Simulation summary

crystal  system  method  remark  shortest bond length Si-Ni [Å]  longest bond length Si-Ni [Å]  bond length Si-C (to the adsorbate) [Å]
bare Pnma-NiSi(010) (shortest cell edge along b)  surface Si atom (bonded to 4 Ni, and to C of the adsorbate; 0.1 Å above the adsorbate-free surface's top heavy atom) beside intact adsorbed CF, θ = 0.89 nm⁻²  r2SCAN+rVV10  the thin slab distorts; the surface is metastable, as it has a lower form; a bond of the surface opens  2.28  2.57  1.87